Simulation summary

According to PBEsol ΔSCF on r2SCAN+rVV10 geometries, a surface Hf atom (bonded to 6 O, and to F of the adsorbate; 1.8 Å below the adsorbate-free surface's top heavy atom; one of 2 alike) beside reacted XeF2 (split into Xe (with no bond to the surface) and 2 × F (on Hf)) on hydroxylated m-HfO2(-111) with 2.3 terminal OH, 2.3 bridging OH and 2.3 H2O per nm² (coverage 0.76 × 10¹⁴ cm⁻²) (remark: its lab check passed, but had no case like this; other products may be lower; less sure for a transition metal in a compound) has a Hf 4f7/2 core-level shift with respect to the substrate line of 0.18 eV.

According to PBEsol ΔSCF on r2SCAN+rVV10 geometries, a Hf atom (bonded to 4 Cl, and to O of the surface) of intact adsorbed HfCl4 on (0001) face of wurtzite-structure ZnO after hydroxylation, carrying 5.6 OH bridges per nm² (coverage 0.92 × 10¹⁴ cm⁻²) (remark: not checked against measurements; the slab has an unscreened polarization field; a bond of the surface opens; less sure, as electrons probably drifted into a level that the hole pulls down; less sure for a transition metal in a compound) has a Hf 4f7/2 CLS relative to Hf coordinated to 4 Cl in an isolated HfCl4 molecule of -4.07 eV.

At the r2SCAN ΔSCF on r2SCAN+rVV10 geometries level, a Hf atom (bonded to 3 N and 5 C, and to O of the surface) of intact adsorbed HfCp(NMe2)3 on clean In2O3(111) (bixbyite, space group Ia-3) (coverage 0.56 × 10¹⁴ cm⁻²) (remark: not checked against measurements; at best metastable, as a reacted form is lower; less sure for a transition metal in a compound) shows a Hf 4f7/2 binding energy shift with respect to Hf coordinated by 3 N and 5 C in gas-phase CpHf(NMe2)3 of 1.11 eV, an initial-state part of the Hf 4f7/2 shift (relative to Hf bonded to 3 N and 5 C in gaseous HfCp(NMe2)3) of 2.14 eV and a final-state (screening) part of the Hf 4f7/2 shift (relative to Hf bonded to 3 N and 5 C in gaseous HfCp(NMe2)3) of -1.03 eV.

According to r2SCAN ΔSCF on r2SCAN+rVV10 geometries, a Hf atom (in C4H12HfN2; bonded to 2 N, and to N of the surface) of the adsorbed product of the step Hf(NMe2)3* → Hf(NMe2)2* + NMe2* (earlier: Hf(NMe2)4 dissociates at its bond to NMe2) on bare TiN(100) (coverage 0.86 per nm²) (remark: not checked against measurements; the program warned about the relaxation's electronic state; the product may have lower forms; less sure for a transition metal in a compound) has a ΔBE(Hf 4f7/2) + Φ(adsorbate-free surface), relative to Hf coordinated to 4 N in gaseous Hf(NMe2)4 of -2.70 eV, an initial-state part of the Hf 4f7/2 shift (relative to Hf bonded to 4 N in gaseous Hf(NMe2)4, after adding the adsorbate-free surface's work function) of 0.00 eV and a final-state (screening) part of the Hf 4f7/2 shift (relative to Hf bonded to 4 N in gaseous Hf(NMe2)4, after adding the adsorbate-free surface's work function) of -2.70 eV.